Computed values

With RPBE, we obtain for a (101̄0) slab of HoTaN₂ (P6₃/mmc) (slab: large) a RPBE-calculated hydrogen adsorption energy ΔE_H* of -0.69 eV, a RPBE-calculated nitrogen adsorption energy ΔE_N* of -1.44 eV and a hydrogen adsorption energy minus nitrogen adsorption energy calculated with the RPBE functional of 0.748 eV.
Calculations on a (0001) slab of beta1-Mg₃In with RPBE yield a RPBE-calculated hydrogen adsorption energy ΔE_H* of -0.06 eV.